Computed values

Formula & Space group & System & Theory & Remark & Result \\
\hline
Ge$_{2}$Ni$_{4}$Si$_{2}$Zr$_{3}$ & Cm & - & SG4 & - & density of states within about 0.4 eV of the Fermi level 0.427 states/eV per atom; energy of mixing from Zr3Ni4Ge4 and Zr3Ni4Si4 in the Immm structure 0.392 meV/atom \\
Cs$_{4}$CuRbSb$_{2}$(10$\bar{1}$0) surface & R$\bar{3}$m & 9.1 Å thick layer & HSE12 & - & calculated smallest direct gap 0.390 eV \\
GePt$_{4}$Si$_{3}$Ti$_{4}$ & R3m & neutral vacant Ti site (Vac$_\text{Ti}$) (site 1 of 4), supercell of 36 atoms & r2SCAN & - & largest spin moment on one atom 0.153 μB \\
HfN$_{2}$Zn & P3m1 & Si incorporated on the N sublattice (Si$_\text{N}$) (6-fold site), 1 out of 18 & r2SCAN & - & lattice constant a 3.292 Å; lattice constant c 5.285 Å; mean distance from the doped site to its 6 nearest neighbours 2.489 Å; change in volume per atom 2.924 % \\
Bi$_{2}$Te$_{3}$ & - & neutral vacant Te site (Vac$_\text{Te}$) (site 3 of 3) in a sheet, Bi-rich limit, 30-atom supercell & HSE06 & doubtful: it includes the strain energy of another functional's geometry & formation energy 1.1 eV \\
Y2TaNbSe8 & C2 & - & PBEsol & - & volume 24 Å³/atom \\
Zr3Zn3N & Fd-3m & - & r2SCAN-L & doubtful: it includes the strain energy of another functional's geometry & formation energy -0.8 eV/atom \\
AgMnSnTe$_{3}$ & - & (001) thin film, thickness: approx. 9 Å, indexing: ordered cell, substitution: Se for outermost Te & HSE06 & - & work function 5.1 eV \\
AlMgRh$_{2}$(110) surface & P4/mmm & 4.2 Å thick layer & r2SCAN & - & mean distance to the nearest neighbour 2.533 Å; distance between the film's outermost nuclei 2.405 Å; shortest distance between two atoms 2.477 Å \\
Ag2MnAlS4 & #82 & neutral Ag-site vacancy (V_{Ag}) (site 2 of 2), relative to the pure elements, supercell of 32 atoms & MACE-MPA-0 (machine-learned potential) & - & formation energy 0.8 eV \\
Al$_{3}$BaCu$_{2}$ & P6/mmm & Pd incorporated on the Cu sublattice (Pd$_\text{Cu}$), 1 out of 12 & HSE06 & - & substitution energy -1.4 eV \\
NiS$_{6}$Ti$_{3}$ & P$\bar{3}$1c & Zr incorporated on the Ti sublattice (Zr$_\text{Ti}$) (site 2 of 2), 1 out of 12 & OFR2 & - & substitution energy -0.3 eV \\
BiLa$_{2}$N(100) surface & P4/nmm & 4.8 Å thick layer & HSE06 & doubtful: it includes the strain energy of another functional's geometry & surface energy 0.7 J/m2 \\
CaN$_{2}$Ta(10$\bar{1}$0) surface & R$\bar{3}$m & 5.4 Å thick layer & HSE03+SOC & - & density of states within about 0.2 eV of the Fermi level 0.278 states/eV per atom \\
IrZn2Ge & - & (0001) film, about 8 Å thick (on the ordered crystal's own axes), with Hg for the outermost Zn & PBEsol & - & mean distance to the nearest neighbour 2.665 Å; height between the outermost atoms 9.120 Å; distance from a replaced site to the nearest atom of the rest of the film 3.251 Å \\
Ta5W4Ru & - & (110) film, about 9 Å thick, with Cu for the outermost Ru & r2SCAN & - & density of states within about 0.2 eV of the Fermi level 0.731 states/eV per atom \\
Co$_{2}$Si$_{2}$Zr & I4/mmm & Au incorporated on the Co sublattice (Au$_\text{Co}$), 1 out of 10 & r2SCAN & - & substitution energy 1.6 eV \\
O$_{2}$Sr & Cmcm & Lu incorporated on the Sr sublattice (Lu$_\text{Sr}$), 1 out of 12 & optB88-vdW & - & net spin moment of the cell 1 μB; largest spin moment on one atom 0.401 μB \\
FH$_{4}$MnO$_{5}$P & P$\bar{1}$ & neutral vacant O site (Vac$_\text{O}$) (site 5 of 5), supercell size: 24 atoms, reference: pure elements & rVV10 & - & formation energy 4.1 eV \\
AlGa$_{2}$Ta(100) surface & I4/mmm & 15.2 Å thick layer & HSE06 & doubtful: it includes the strain energy of another functional's geometry & surface energy 1.8 J/m2 \\
PtSi$_{3}$Y$_{2}$ & P6/mmm & - & optB88-vdW & - & density of states within about 0.4 eV of the Fermi level 0.327 states/eV per atom \\
Hf$_{4}$S$_{8}$Te$_{2}$Zr & C2/m & free-standing 2D crystal, 2 monolayers & rVV10 & - & calculated band gap 0.0 eV \\
rock salt OPr & - & - & PBEsol & - & density of states within about 0.4 eV of the Fermi level 2.989 states/eV per atom; spin polarisation near the Fermi level 81.46 %; largest spin moment on one atom 1.895 μB \\
rock salt GaTe(110) surface & Fm$\bar{3}$m & 8.2 Å thick layer & r2SCAN & - & mean distance to the nearest neighbour 2.775 Å; distance between the film's outermost nuclei 6.924 Å; shortest distance between two atoms 2.756 Å \\
MgPt$_{6}$Sc & P4/mmm & - & r2SCAN+SOC & - & density of states within about 0.4 eV of the Fermi level 0.696 states/eV per atom \\
Ir$_{3}$LaPt$_{2}$ & P6/mmm & neutral Ir-on-Pt antisite defect (Ir$_\text{Pt}$), supercell size: 36 atoms, reference: pure elements & r2SCAN & - & formation energy 0.7 eV \\
V3Ag2SbS6 & P31m & Cl substituting for S (3-fold site), 1 in 18 & r2SCAN & - & lattice constant a 5.469 Å; lattice constant c 8.201 Å; mean distance from the doped site to its 3 nearest neighbours 2.384 Å; change in volume per atom 0.565 % \\
AgGaMg$_{2}$Se$_{4}$(100) surface & I$\bar{4}$2m & 14.9 Å thick layer & r2SCAN & - & surface energy 0.8 J/m2 \\
CdI$_{3}$ & C2 & neutral Ar in an interstitial position (Ar$_\text{i}$), Cd-rich limit, 32-atom supercell & r2SCAN & - & formation energy 0.4 eV \\
CoSnY(100) surface & Pnma & 10.8 Å thick layer & r2SCAN+rVV10 & - & work function 4.4 eV \\
Al$_{6}$IrSi$_{2}$ & P31m & Pt incorporated on the Ir sublattice (Pt$_\text{Ir}$), 1 out of 6 & r2SCAN & - & lattice constant a 6.640 Å; lattice constant c 3.765 Å; mean distance from the doped site to its 9 nearest neighbours 2.577 Å; change in volume per atom 0.103 % \\
MoNb$_{2}$W & - & (110) thin film, ~9 Å thick & LDA & - & work function 4.8 eV \\